First-principles data

Q: What does r2SCAN+D4 give for NbBr₂F₂ [Immm]?
A: The formation enthalpy is -2.20 eV/atom.